First-principles data

formula & symmetry & case & method & ω at 50% κ$_{ph}$ accumulation [cm-1] & ω at 90% κ$_{ph}$ accumulation [cm-1] \\
\hline
double perovskite LiSm$_{2}$OsO$_{6}$ & - & T/K = 600 & DFT-r2SCAN & 50 & 149 \\
rhodonite (MnSiO$_{3}$) & - & T/K = 300 & r²SCAN+U & 55 & 230 \\
ZnIn$_{2}$Se$_{2}$S$_{2}$ & P1 & T/K = 600 & r²SCAN+rVV10 & 35 & 62 \\
La$_{6}$RhO$_{12}$ & R$\bar{3}$ & T/K = 300 & DFT-r2SCAN & 45 & 124 \\